Simulation summary

[r²SCAN] W-Ir amorphous alloy (40 at.% Ir, balance W) (remark: a learned potential made the glass): Kubo-Greenwood dc resistivity at room temperature = 158 μΩ-cm
[r2SCAN+rVV10] a-B0.68Y0.17Si0.15O1.57 (remark: a learned potential made the glass): isochoric specific heat capacity from harmonic phonons at 100 K = 0.269 J/g·K, isochoric specific heat capacity from harmonic phonons at 150 K = 0.402 J/g·K, isochoric specific heat capacity from harmonic phonons at 200 K = 0.515 J/g·K, isochoric specific heat capacity from harmonic phonons at 250 K = 0.613 J/g·K, isochoric specific heat capacity from harmonic phonons at room temperature = 0.697 J/g·K, isochoric specific heat capacity from harmonic phonons at 400 K = 0.830 J/g·K
[r2SCAN with HSE06's shift] amorphous Al60La34Ta6 oxide (remark: a learned potential made the glass): calculated Tauc gap energy E_T = 5.717 eV, refractive index at 633 nm = 1.847
[r²SCAN] Fe0.61Co0.16B0.12Si0.11 amorphous alloy (remark: a learned potential made the glass): isochoric specific heat capacity from harmonic phonons at 100 K = 0.236 J/g·K, isochoric specific heat capacity from harmonic phonons at 150 K = 0.336 J/g·K, isochoric specific heat capacity from harmonic phonons at 200 K = 0.395 J/g·K, isochoric specific heat capacity from harmonic phonons at 250 K = 0.431 J/g·K, isochoric specific heat capacity from harmonic phonons at room temperature = 0.454 J/g·K, isochoric specific heat capacity from harmonic phonons at 400 K = 0.480 J/g·K
[r2SCAN with HSE06's shift] a-Al0.54Ca0.46O1.27 (remark: a learned potential made the glass): calculated Tauc gap energy E_T = 5.298 eV, refractive index at 633 nm = 1.707
[r2SCAN+rVV10] a-Si0.81Li0.12B0.07O1.78 (remark: a learned potential made the glass; this method failed its lab check; its conductivities tend to be low): harmonic (Allen-Feldman) thermal conductivity at 600 K = 1.14 W/m·K
[r2SCAN+rVV10] a-Hf0.5Si0.4Nb0.1O2.05 (remark: a learned potential made the glass): electronic dielectric constant = 3.43, static dielectric constant ε_0 = 12.4
[r2SCAN+rVV10] amorphous Zr47La28Y25 oxide (remark: a learned potential made the glass): average Born effective charge of La = 4.19 e, average Born effective charge of O = -2.57 e, average Born effective charge of Y = 3.84 e, average Born effective charge of Zr = 4.95 e